First-principles data

Crystal; Symmetry; Theory; Formation enthalpy [eV atom⁻¹]
Se₂SnZn; Cm; hybrid DFT (HSE06); -0.53